First-principles data

When TiBr4 adsorbed on amorphous SiO2 with 4.1 OH per nm² (1.45 nm² cell) is calculated with ωB97M-V//r2SCAN+rVV10 (remark: not checked against measurements; one patch of a glass that a learned potential made; the reference surface relaxed to a lower form; the slab has a lower form), the adsorption energy for molecular (undissociated) adsorption, negative if favorable is -0.75 eV.
When MoCl5 adsorbed on a full inhibitor layer of pinacolborane (bound by HBpin → BC6H12O2* + ½ H2; 2.6 per nm²) on clean (110) surface of molybdenum (1.54 nm² cell) is calculated with rev-vdW-DF2//r2SCAN+rVV10 (remark: not checked against measurements; the adsorbed precursor is ionized, so this holds only at about one per cell), the adsorption energy for molecular (undissociated) adsorption, negative if favorable is -1.80 eV.
We ran rev-vdW-DF2//r2SCAN+rVV10 on MoCl5 adsorbed on a full inhibitor layer of trimethoxy(propyl)silane (bound by Si(nPr)(OMe)3 → SiC6H15O3* + ½ H2; 1.9 per nm²) on clean (0001) surface of ruthenium (1.57 nm² cell) (remark: not checked against measurements; its electronic state is in doubt; the inhibitors move aside, over an unknown barrier) and found that its adsorption energy for molecular (undissociated) adsorption, negative if favorable is -3.72 eV.
We ran r2SCAN+rVV10 on isopropoxodimethylaluminium adsorbed on a full inhibitor layer of aniline (bound by aniline + OH* → C6H6N* + H2O; 4.5 per nm²) on amorphous Al₂O₃ surface bearing 7.2 OH groups per nm² (1.11 nm² cell) (remark: not checked against measurements; one patch of a glass that a learned potential made; the slab has a lower form) and found that its adsorption energy for molecular (undissociated) adsorption, negative if favorable is -0.53 eV.
We ran rev-vdW-DF2//r2SCAN+rVV10 on tetrakis(dimethylamido)hafnium adsorbed on a full inhibitor layer of 3-hexyne (bound by hexyne → C6H9* + ½ H2; 2.8 per nm²) on bare TiN(100) surface (1.78 nm² cell) (remark: not checked against measurements; its electronic state is in doubt) and found that its adsorption energy for molecular (undissociated) adsorption, negative if favorable is -0.60 eV.
We ran optB88-vdW//r2SCAN+rVV10 on Mo(CO)6 adsorbed on a full inhibitor layer of butanoic acid (bound by nPrCOOH + NH2* → C4H7O2* + NH3; 4.3 per nm²), less one molecule per cell, on amorphous Si₃N₄, surface groups: 4.3 NH₂/nm² + 4.3 NH/nm² (1.16 nm² cell) (remark: not checked against measurements; one patch of a glass that a learned potential made; the slab has a lower form) and found that its adsorption energy for molecular (undissociated) adsorption, negative if favorable is -0.82 eV.
We ran HSE06-D3(BJ)//r2SCAN+rVV10 on bis(ethylcyclopentadienyl)ruthenium adsorbed on a full inhibitor layer of acetic acid (bound by AcOH + OH* → C2H3O2* + H2O; 6.7 per nm²), less one molecule per cell, on amorphous HfO₂ surface bearing 6.7 OH groups per nm² (1.19 nm² cell) (remark: not checked against measurements; one patch of a glass that a learned potential made) and found that its adsorption energy for molecular (undissociated) adsorption, negative if favorable is -0.71 eV.
We ran r2SCAN+rVV10 on MoCl5 adsorbed on a full inhibitor layer of aniline (bound by aniline + OH* → C6H6N* + H2O; 4.2 per nm²), less one molecule per cell, on Cu₂O(100) with a bridging OH density of 5.6 nm⁻², as a model of the native oxide on Cu (1.43 nm² cell) (remark: not checked against measurements; the adsorbed precursor is ionized, so this holds only at about one per cell) and found that its adsorption energy for molecular (undissociated) adsorption, negative if favorable is -2.00 eV.